Task: estimate the DFT (r2SCAN) result for an O atom (bonded to 1 Ga and 3 Zn; 3.35 Å from the defect) at interstitial H (charge -1; as a hydroxyl; nearest metals Ga at 2.4 Å, Ga at 2.5 Å, Ga at 2.7 Å, In at 2.8 Å and Ga at 2.9 Å) in InGaZnO₄ with an amorphous structure (remark: not checked against measurements; a learned potential made the glass; it may ionize in a larger cell; metals trap two of the electrons, and in HSE06 such forms are almost never as stable as charge +1; without the cell's charged background, about 0.2 eV higher per unit of positive charge; with the core hole its sign may differ).
Answer: initial-state O 1s core-level binding energy shift relative to the O average in the defect-free film 0.30 eV and initial-state O 1s core-level binding energy shift relative to the same atom in the defect-free structure -0.15 eV